crystal	symmetry	theory	result
CaYPd2Si4	Amm2	r2SCAN meta-GGA	position of the reflectivity dip 480 nm; reflectance at the dip 39 %
ZnAg2Ca3	Cmmm	r2SCAN meta-GGA	Vzz(Ag) 1.57 ×10²¹ V/m²; EFG asymmetry parameter η at the Ag site 0.24; Vzz(Zn) -0.37 ×10²¹ V/m²; EFG asymmetry parameter η at the Zn site 0.58; abs(CQ) for Zn 1.10 MHz; highest Zn NQR frequency 0.312 MHz
NiNb3P6O24	P1	r2SCAN+U	2p-projected electron count per O site in the occupied bands 5.0; occupied O 2p band centre relative to the VBM -3.25 eV
Pb7In8Sr21	Fm-3m	r2SCAN meta-GGA	mean atomic volume 38 Å3/atom
Co5(TeO3)4Br2	C2/c	HSE06 hybrid DFT	calculated band gap 3.9 eV
W5Nb2Ta	I4/mmm	r2SCAN meta-GGA	real part of the relative permittivity at 633 nm -5.3; ε″(633 nm) 20
Fe6LaSi6	P6/mmm	r2SCAN meta-GGA	5d-projected electron count per La site in the occupied bands 3.0; barycentre of the filled part of the La 5d band referenced to the Fermi energy -3.77 eV; 4f-projected electron count per La site in the occupied bands 0.2; barycentre of the filled part of the La 4f band referenced to the Fermi energy -2.66 eV; 3d-projected electron count per Fe site in the occupied bands 6.8; barycentre of the filled part of the Fe 3d band referenced to the Fermi energy -2.82 eV
VMgTeO6	P-31c	r2SCAN shifted to the HSE06 gap	photon energy hν at the 1 per micron onset of direct absorption 2.90 eV; calculated absorption onset energy minus bandgap 0.19 eV; photon energy hν at the 10 per micron onset of direct absorption 2.94 eV; direct-transition absorption coefficient α(589 nm) 0.00 per μm; theoretical maximum power conversion efficiency of a 0.5 μm thick solar cell from direct absorption 4.8 %